Computed values

We ran rev-vdW-DF2 on O in place of one Si atom in the top plane of the Si/Ti-terminated C54-TiSi2(131) surface (axes a < b < c, O relaxes off the site) (remark: this method missed its lab check on pure metals) and found that its substitution energy (O taken from gaseous H2O minus H2, Si returned to solid Si) is -1.34 eV and its segregation energy (from the like site 4.6 Å deep, negative if this site is favored) is -3.04 eV. We ran r2SCAN+rVV10 on rescaled rev-vdW-DF2 geometries on N in place of one Rh atom 4.3 Å below the Al/Rh-terminated RhAl(110) surface (N relaxes off the site) (remark: the same calculation in rev-vdW-DF2 missed its lab check on pure metals) and found that its substitution energy (N taken from gaseous NH3 minus 3/2 H2, Rh returned to solid Rh) is 4.42 eV.